{"formula": "ThNiSi2", "sg": "Cmcm", "xc": "r²SCAN, for the best-conducting or the mean polarisation", "ħω_p of the lowest plasmon (most conductive polarisation or polarisation average) [eV]": 16.55}